the decomposition of surface-bound CCHCHCHO to surface-bound CCHCHCO and hydrogen adatom on Ru(10$\bar{1}$1) was studied in optB88-vdW//rev-vdW-DF2 (remark: not checked against measurements), where its reaction energy with each species adsorbed separately equals -0.35 eV.
single Cd adatom on a free-standing h-BN monolayer containing a single N vacancy was studied in RPBE on r2SCAN+rVV10 geometries (remark: the same calculation in r2SCAN+rVV10 missed its lab check), where its E$_{sheet}$ + E$_{free}$ atom − E$_{sheet}$+atom at the most stable site equals -0.04 eV, its transition-state energy for penetration relative to the free atom equals 5.31 eV, its energy at the most stable site relative to an adatom on the pristine sheet equals -0.08 eV and its ΔE$_{TS}$ for passing through the sheet (ref. adatom on pristine sheet) equals 5.19 eV.
Within r2SCAN + T-matrix and Boltzmann transport, Ge on In's site in zinc-blende InP [F-43m] (charge +1, no free-carrier scattering, 1e20 defects/cm³) (remark: this method missed its lab check on dopants that give free carriers; the defect's scattering is probably a little low) is found to have an average defect scattering rate of 0.5 THz phonons from the force-constant difference alone of 0.010 ns⁻¹, an average defect scattering rate of 1 THz phonons from the force-constant difference alone of 0.24 ns⁻¹, an average defect scattering rate of 1.5 THz phonons from the force-constant difference alone of 3.8 ns⁻¹, an average defect scattering rate of 2 THz phonons from the force-constant difference alone of 24 ns⁻¹ and an average defect scattering rate of 3 THz phonons from the force-constant difference alone of 71 ns⁻¹.
Al(Me-amd)Cl* → Al(Me-amd)* + Cl* on the Al/Ir-terminated IrAl(110) surface (Me-amd: N,N'-dimethylacetamidinate) was studied in rev-vdW-DF2, where its TS Al···Cl distance (bond cleavage) equals 2.69 angstrom, its rigid-slab imaginary frequency at the first-order saddle point, given as a positive number equals 95 1/cm, its net adsorbate charge at the transition state from Bader analysis equals 0.57 e and its ΔZPE‡ (forward) equals -0.06 eV.
Within hybrid DFT (HSE06), BaCuP [P6$_{3}$/mmc, no. 194] (r²SCAN geometry) (remark: its Fermi surface is small, so slight doping could change this greatly) is found to have an a-axis ρ₀λ figure of merit in the constant-mean-free-path approximation of 1020 ×10⁻¹⁶ Ω m², a (ρ₀λ)_c, constant mean free path of 1910 ×10⁻¹⁶ Ω m² and a resistivity × mean free path (constant MFP, based on direction-averaged conductivity) of 1210 ×10⁻¹⁶ Ω m².
the gas-phase EI fragmentation pathway SeCl(SH) + e⁻ → [SeCl]⁺ + SH + 2e⁻ was studied in B2GP-PLYP-D3(BJ)//ωB97X-D3(BJ) (remark: not checked against measurements), where its 0 K thermochemical limit for the reaction equals 11.60 eV.
The Al$_\text{Hf}$ defect in ferroelectric orthorhombic HfO$_{2}$ (energetically preferred configuration in each charge state) was studied in hybrid DFT (HSE06) (remark: not checked against measurements), where its relaxation volume in charge state -1 with the Fermi level at the valence band maximum equals -2.2 Å3, its relaxation volume in charge state -1 with the Fermi level at the conduction band minimum equals -3.6 Å3, its slope of defect formation energy vs. (001) biaxial tensile strain, charge state -1, Fermi level at VBM equals 44 meV/% and its strain sensitivity of the charged-state formation energy at the VBM, q = -1, uniaxial tensile stress along [100], signed per unit tensile strain equals -3 meV/%.
gaseous Ni(O)H (name: hydridooxonickel) was studied in binary-encounter-Bethe (BEB) theory on Hartree-Fock orbitals with an ωB97M-V threshold (remark: not checked against measurements; Hartree-Fock's electronic state may differ from DFT's; a ground state's spin is unsure), where its total electron ionization cross section at 12 eV equals 0.0757 Å², its total electron ionization cross section at 15 eV equals 0.539 Å², its total electron ionization cross section at 20 eV equals 1.44 Å², its total electron ionization cross section at 30 eV equals 2.81 Å², its total electron ionization cross section at 50 eV equals 4.08 Å² and its total electron ionization cross section at 70 eV equals 4.50 Å².
A surface Co atom (bonded to 9 Co, and to O of the adsorbate; 0.1 Å above the adsorbate-free surface's top heavy atom; one of 2 alike) beside intact adsorbed acetylacetone (enol) on bare Co(0001) (coverage 1.19 per nm²) was studied in r2SCAN ΔSCF on r2SCAN+rVV10 geometries (remark: its lab check passed, but had no case like this; its calibration, in a metal, may not carry over; about the mean of a spin-split line), where its Co 2p3/2 binding energy (referenced to the Fermi level, calibrated to one measured line) equals 778.29 eV.
The vacancy-mediated Ca self-diffusion jump in CaSi [Cmcm, no. 63] (d = 3.55 Å, Δ(x, y, z) = (0, 0.28, -0.5) in fractional coordinates) was studied in DFT (r2SCAN) (remark: not checked against measurements), where its migration barrier equals 1.24 eV.
w-GaN:B with B at 8.33% of cation sites (zero pressure, one Ga$_{44}$B$_{4}$N$_{48}$ SQS) was studied in hybrid DFT (HSE06) (remark: this method missed its lab check), where its calculated bandgap energy (counting any defect levels) equals 3.5 eV.
Within DFT (r2SCAN), an O atom (bonded to 3 In and 1 Zn; 3.77 Å from the defect) at interstitial H (charge -1; as a hydroxyl; nearest metals Zn at 2.3 Å, In at 2.5 Å, In at 2.6 Å, In at 2.8 Å and In at 2.8 Å) in a-InZnO (In:Zn = 1:1) (remark: such values missed their lab check; a learned potential made the glass; metals trap two of the electrons, and in HSE06 such forms are almost never as stable as charge +1; includes a lasting rearrangement of the glass; the sign means little, as η is near 1) is found to have an electric quadrupole coupling constant C_Q of the O-17 nucleus of 1.36 MHz and a quadrupole asymmetry parameter η of 0.91.